Simulation summary

compound  symmetry  case  theory  remark  result
Ta2N  P-3m1  free-standing 1.96 nm thick (0001) film, 12 atomic layers, both faces Ta-terminated and cut 1.26 Å above the next N layer  PBEsol on rescaled r2SCAN geometries  not checked against measurements  excess energy over the bulk crystal (0 K) 0.272 eV/atom; excess energy per nominal surface area (0 K) 3.22 J/m²
hexagonal tantalum disilicide  P6$_{2}$22  free-standing [0001] NW (diameter 0.65 nm), 15 atoms/cell, cell formula Ta$_{5}$Si$_{10}$  RPBE on rescaled r2SCAN geometries  not checked against measurements; partly reconstructed from the ideal cut  excess energy over the bulk crystal (0 K) 0.957 eV/atom; excess energy per nominal surface area (0 K) 1.69 J/m²
cubic tantalum nitride  Fm$\bar{3}$m  freestanding 0.38-nm-thick (111)-oriented thin film, atomic layers: 3, termination: Ta on both faces  DFT (r2SCAN)  not checked against measurements  excess energy over the bulk crystal (0 K, surplus atoms referred to Ta metal) 0.814 eV/atom; excess energy per nominal surface area (0 K, surplus atoms referred to Ta metal) 2.33 J/m²